First-principles data

Fe₂B(101) (I4/mcm) deposited on Rb₂HgO₂(001) (I4/mmm); r2SCAN+rVV10; shortest nearest-neighbor distance across the interface: 1.70 Å; interface dipole: 2.44 eV
Pm-3m FeCo(110) on Im-3m Nb(110); r2SCAN+rVV10; ideal work of separation: 4.80 J m-2; shortest nearest-neighbor distance across the interface: 2.61 Å; contact potential Vc: 0.26 eV
Al₂O₃(100) (C2/m) deposited on CuBS₂(110) (I4̄2d); r2SCAN+rVV10; ideal work of separation: 0.30 J m-2; shortest nearest-neighbor distance across the interface: 2.87 Å; interface dipole: 0.31 eV
Rb₂PtS₂(011) (Immm) deposited on Zn₂SnO₄(010) (Imma) [spinel (110)]; r2SCAN+rVV10; ideal work of separation: 1.03 J m-2; shortest nearest-neighbor distance across the interface: 2.59 Å; interface dipole: -2.58 eV
Fm-3m Pt(111) on P4bm Ba2TiSi2O8(100); r2SCAN+rVV10 with HSE06 band edges (remark: this method failed a lab check: a barrier's change between two metals on one substrate); Schottky barrier height for electrons: 2.16 eV; Schottky barrier height for holes: 3.70 eV
Ru(0001) on rutile-type SnO₂(110); r2SCAN+rVV10 with HSE06 band edges; Schottky barrier height for electrons: 0.05 eV
film of NdSe(100) (Fm3̄m) on BaZnOS(010) (Cmcm); r2SCAN+rVV10 with HSE06 band edges (remark: this method failed a lab check: a barrier's change between two metals on one substrate; 4f levels left out); Schottky barrier height for electrons: 0.17 eV; Schottky barrier height for holes: 3.21 eV
HfRu/AlP(001) contact; r2SCAN with HSE06 band edges (remark: this method failed its lab check); Schottky barrier height for electrons: 0.48 eV; Schottky barrier height for holes: 1.78 eV
film of HfRu(110) (Pm3̄m) on GaAs(110) (F4̄3m); r2SCAN+rVV10 with HSE06 band edges (remark: this method failed a lab check: a barrier's change between two metals on one substrate); Schottky barrier height for electrons: 0.51 eV; Schottky barrier height for holes: 0.79 eV
NiSb/diamond(111) contact; r2SCAN with HSE06 band edges (remark: this method failed its lab check); Schottky barrier height for electrons: 4.09 eV; Schottky barrier height for holes: 1.21 eV
hydrogen interstitial at the interface between SiO₂ and the Si₀.₇₅Ge₀.₂₅(001) substrate, impurity sheet density 1.66×10¹⁴ cm⁻²; HSE06 (remark: another sort of site lies lower; energies inside the oxide are probably several eV too high; an idealized interface; this method failed its lab check); interstitial energy in the Si₀.₇₅Ge₀.₂₅ interior with respect to the main interface site: 0.49 eV; ΔE_site (O-substitutional, at interface, main interface site = 0): -0.51 eV; energy of an interstitial at the interface relative to the main interface site: 0.00 eV; interstitial energy in the SiO₂ interior with respect to the main interface site: 0.96 eV
C2/c SrSiO3(10-1) on Fm-3m ZrO2(111); r2SCAN+rVV10; ideal work of separation: 0.91 J m-2; shortest nearest-neighbor distance across the interface: 2.11 Å; interface dipole: -1.04 eV